Simulation summary

harmonic transition-state theory on RPBE//rev-vdW-DF2 predicts that the reaction MoH2Cp2* → MoH2(cyclo[CCHCHCHCH])(Cp)* + H* on Mo(110) (remark: an adsorbate's ring lies on the surface, and has nearly left its metal; it probably has a faster way to split) has a 200 °C forward rate constant, log10(k/s⁻¹) of 3.8, a 300 °C forward rate constant, log10(k/s⁻¹) of 5.4, a 400 °C forward rate constant, log10(k/s⁻¹) of 6.6 and a 300 °C reverse rate constant per site at unit coverages, log10(k/s⁻¹) of -3.2.
harmonic transition-state theory on rev-vdW-DF2 gives SiHF* dissociation to SiH* and F* on NiSi(010) with mixed Ni/Si termination (indexed with b < a < c) (remark: this method missed its lab check on barriers; the barrier may be far too high, as the top wasn't joined to the reactant; no saddle, as the path falls straight to the products) a 200 °C forward rate constant, log10(k/s⁻¹) of 8.1, a 300 °C forward rate constant, log10(k/s⁻¹) of 8.9, a 400 °C forward rate constant, log10(k/s⁻¹) of 9.4 and a 300 °C reverse rate constant per site at unit coverages, log10(k/s⁻¹) of 7.1.
harmonic transition-state theory on rev-vdW-DF2 predicts that the dissociation of adsorbed CH$_2$C(O)CHC(O)O into adsorbed CHC(O)CHC(O)O and H on Rh(100) (remark: this method missed its lab check on barriers) has a 200 °C forward rate constant, log10(k/s⁻¹) of 6.1, a 300 °C forward rate constant, log10(k/s⁻¹) of 7.4, a 400 °C forward rate constant, log10(k/s⁻¹) of 8.2 and a 300 °C reverse rate constant per site at unit coverages, log10(k/s⁻¹) of 8.2.
harmonic transition-state theory on rev-vdW-DF2 predicts that the reaction Ti(CH3)2* + H* → Ti(CH3)* + CH4* on Si/Ti-terminated Ti5Si3(0001) (remark: this method missed its lab check on barriers; the program warned about an electronic state; only an estimate, as no saddle converged) has a log10 k$_{fwd}$ (s⁻¹ per site, unit coverages) at 200 °C of -6.6, a log10 k$_{fwd}$ (s⁻¹ per site, unit coverages) at 300 °C of -3.1, a log10 k$_{fwd}$ (s⁻¹ per site, unit coverages) at 400 °C of -0.6 and a 300 °C reverse rate constant per site at unit coverages, log10(k/s⁻¹) of 7.7.
harmonic transition-state theory on rev-vdW-DF2 predicts that scission of SiH$_3$N(CH$_3$)$_2$* into N(CH$_3$)$_2$* and SiH$_3$* on Si-terminated TiSi$_2$ (111) in the C54 structure, precovered with 13.2 F atoms per nm² (surface cell area 1.36 nm²) (remark: this method missed its lab check on clean surfaces' barriers; the surface itself rearranges; the layer rearranges into a lower form than its reference; it may split as it lands; the layer has a lower arrangement that the search missed; the barrier may be too high, as the path starts above the reactants' lowest state; counts from the reactant's rearranged layer; the top may be too high, as its layer is in a higher form than the reactant's; the search may have missed a lower arrangement of the layer; may include a further rebuilding of the surface; the layer is metastable; may be too fast, as any rise to the separated fragments isn't counted) has a 200 °C forward rate constant, log10(k/s⁻¹) of -6.1, a 300 °C forward rate constant, log10(k/s⁻¹) of -2.9 and a 400 °C forward rate constant, log10(k/s⁻¹) of -0.6.
harmonic transition-state theory on optB88-vdW//rev-vdW-DF2 predicts that Hf(NH)F3* → HfF3* + NH* on Hf/N-terminated HfN(100) (remark: the same calculation in rev-vdW-DF2 missed its lab check on barriers) has a 200 °C forward rate constant, log10(k/s⁻¹) of -10.5, a 300 °C forward rate constant, log10(k/s⁻¹) of -6.2, a 400 °C forward rate constant, log10(k/s⁻¹) of -3.2 and a 300 °C reverse rate constant per site at unit coverages, log10(k/s⁻¹) of 8.3.
harmonic transition-state theory on rev-vdW-DF2 predicts that cleavage of H from cyclo[CCCH$_2$CHCHCHCHCH$_2$]*, yielding cyclo[CCCH$_2$CHCHCHCHCH]* and H*, on the (101) facet of Al/Cu-terminated θ-CuAl$_2$ (remark: this method missed its lab check on barriers) has a 200 °C forward rate constant, log10(k/s⁻¹) of 3.6, a 300 °C forward rate constant, log10(k/s⁻¹) of 5.4, a 400 °C forward rate constant, log10(k/s⁻¹) of 6.7 and a 300 °C reverse rate constant per site at unit coverages, log10(k/s⁻¹) of 2.2.
harmonic transition-state theory on r2SCAN+rVV10//rev-vdW-DF2 gives the reaction Ru(C6H6)(chd)* + O* → Ru(cyclo[CCHCHCHCHCH])(chd)* + OH* on Ru(10-11) (chd: 1,3-cyclohexadiene) (remark: the same calculation in rev-vdW-DF2 missed its lab check on barriers) a log10 k$_{fwd}$ (s⁻¹ per site, unit coverages) at 200 °C of -0.2, a log10 k$_{fwd}$ (s⁻¹ per site, unit coverages) at 300 °C of 2.1 and a log10 k$_{fwd}$ (s⁻¹ per site, unit coverages) at 400 °C of 3.8.